trigonal Mn2SnF6 in P-31m by HSE03 → largest local magnetic moment (spin contribution) 4.469 Bohr magnetons
In3NP2 in Cmc21, (110) surface, 11.5 Å film by HISS → calculated energy gap 1.8 eV
tetragonal SrRh2SiGe(110) slab in P4/nmm, film thickness 6.3 Å by r²SCAN+SOC → workfunction 3.6 eV
tetragonal ReSSe in I-4m2, neutral interstitial H atom, 24 atoms per supercell by HSEsol (remark: doubtful) → total spin magnetic moment of the cell 0.000 Bohr magnetons, largest local magnetic moment (spin contribution) 0.000 Bohr magnetons